DFT results

Crystal & Space group & System & Theory & Remark & Result \\
\hline
reaction AlH(dmap)* → AlH* + dmap* on Cu(111) & - & dmap: 1-dimethylamino-2-propoxide & rev-vdW-DF2 & this method puts whole depositions too far uphill & Δ$_{r}$E for separately adsorbed species 1.37 eV \\
CCHC(C)O adsorbed on the Ru(10-15) surface & - & - & optB88-vdW//rev-vdW-DF2 & the same calculation in rev-vdW-DF2 missed its lab check & ΔE$_{form}$ with CH$_{4}$, H$_{2}$O and H$_{2}$ gases as the energy reference 3.98 eV \\
junction of face-centered cubic rhodium (111) with NiAl(110) in the CsCl structure & - & stack given from the bottom up, 13/7 in-plane cell matching, maximum strain 0.8%, parallel close-packed rows & LAK + Landauer transport & the same calculation in r2SCAN missed its lab check on sharp joins of pure metals; an idealized interface & ASR (area-specific resistance) 0.644 fΩ m²; mean reflection coefficient for electrons arriving from the bottom Rh layer 66.9 %; average electron reflection probability on incidence from the upper NiAl 28.1 %; ballistic Landauer conductance per unit area 0.7376 ×10¹⁵ S/m² \\
monoclinic InGaZnO$_{4}$ (indium gallium zinc oxide) & P2/m & point defect $\mathrm{Ir_{Ga}}$, Ga and Zn ordered in rows, charge +1, spin 1/2, about Cs symmetry, nucleus: Ga with 5 O at 1.85 to 2.20 Å, 3.43 Å from the atom with the most spin, mean of 2 alike & PBEsol on HSE06 geometries & the isotropic part lacks core polarization & isotropic hyperfine parameter a(⁶⁹Ga) 126 MHz; dipolar hyperfine coupling T(⁶⁹Ga) (A∥ = A$_{iso}$ + 2T) 6.66 MHz \\